BaScZn2 [P4/mmm], (110) surface, 7.5 Å film
functional: optB88-vdW
WF: 1.76 eV

La₅In₃ (101) [I4/mcm], t_film = 11.0 Å
functional: DFT-r2SCAN
WF: 3.13 eV

Ti₅Ru₄Zn (101) [P4/mmm], t_film = 9.0 Å
functional: HISS
WF: 3.50 eV

LaYAgCu (110) [P4mm], t_film = 10.0 Å
functional: BEEF-vdW
WF: 3.16 eV

VZnGa₂, (100) surface slab, thickness ≈ 9 Å
functional: vdW-DF-C09
WF: 4.14 eV

NbRhCuIn (110) [F-43m], t_film = 11.1 Å
functional: DFT-PBEsol
WF: 4.47 eV

CaNiGa2 [Cmcm], (001) surface, 10.3 Å film
functional: r²SCAN+rVV10
WF: 4.22 eV

HfZr₂Zn₃ (110) [P4/mmm], t_film = 11.6 Å
functional: DFT-PBEsol
WF: 4.22 eV

Sc₂RuZn₄ (100) [P4/nmm], t_film = 10.0 Å
functional: r²SCAN+SOC
WF: 4.07 eV

SrCuRhSb₂ (100) [P4/nmm], t_film = 9.1 Å
functional: v2-sregTM
WF: 4.02 eV

MgRuO4 [P2/c], (001) surface, 12.6 Å film
functional: DFT-PBEsol
WF: 5.68 eV

MgPt₂Ni (100) [I4/mmm], t_film = 7.8 Å
functional: DFT-HSE06
WF: 4.24 eV

BaIrRh2In4 [R-3m], (10-10) surface, 3.9 Å film
functional: DFT-PBEsol
WF: 3.82 eV

ordered Hf₀.₈Ti₀.₂N (110) [I4/m], t_film = 5.0 Å
functional: r²SCAN+D3(BJ)
WF: 2.83 eV

In3Sb2 [P-3m1], (10-10) surface, 4.2 Å film
functional: DFT-HSE06
WF: 4.12 eV

BaAu₂SnSb (100) [I-4m2], t_film = 4.7 Å
functional: DFT (LDA)
WF: 3.48 eV